Cu2ZnSiS2Te2 in C2 was studied in B3LYP, where its lowest optical phonon at the zone centre (negative if imaginary) equals 68.53 cm⁻¹. Within r2SCAN+rVV10, TiRuNiAl in F-43m (same cell size and shape as TiFeNiAl) is found to have a magnetic moment of 0.11 μB/atom. NaLi2P in Fm-3m was studied in PET-OMat-S (machine-learned potential) (remark: without LO-TO splitting), where its highest zone-center phonon equals 339 cm-1. MoMnIrNi in Pmmm was studied in r2SCAN+rVV10 (remark: doubtful), where its magnetic moment equals 0.44 μB/atom. Ga2Al2N3As in P3m1 was studied in PBEsol, where its volume equals 13.2 Å³/atom. Within r²SCAN, La2PdIrIn4 in Amm2 is found to have a formation energy of -0.73 eV/atom. Within HSE06, CaPd2P4 in I4/mmm is found to have a bulk modulus of 102 GPa. Within PBEsol, Pd5Sn in C2/m is found to have a bulk modulus of 189 GPa. Y2LuAlO in P4/mmm was studied in MACE-MPA-0 (machine-learned potential), where its volume equals 21.1 Å³/atom. PdCu2 in C2/m (+2.4% uniaxial strain parallel to [100]) was studied in WC, where its density of states within about 0.2 eV of the Fermi level equals 0.375 states/eV per atom. Within rigid-ion Morse (force field), SrCaO2 in Pnma is found to have a shear modulus (Hill average) of 32.70 GPa, a Young's modulus (Hill average) of 86.52 GPa, a Poisson's ratio (Hill average) of 0.323, a longitudinal speed of sound in a polycrystal of 5.479 km/s, a transverse speed of sound in a polycrystal of 2.803 km/s and an elastic Debye temperature of 371.6 K. Within r2SCAN+D3(BJ), Sr2MgGa7 in C222 is found to have a density of states within about 0.4 eV of the Fermi level of 0.258 states/eV per atom.